Within LAK, C$_3$Si$_6$Sn in Cm, no. 8 (remark: doubtful: it includes the strain energy of another functional's geometry) is found to have an excess enthalpy over a mechanical mixture of Cm Sn$_2$Si$_3$ and Cm C$_2$Si$_3$ of -160.2 meV atom⁻¹.